low quartz (silica), nitrogen–lithium complex (N_O–Li_i), total magnetization (μB): 1 for q = +1, 0 for q = 0 by DD-r2SCAN (remark: such values missed their lab check) → emission width at 0 K (electron capture at charge +1) 0.73 eV, emission width at 0 K (hole capture at charge 0) 0.73 eV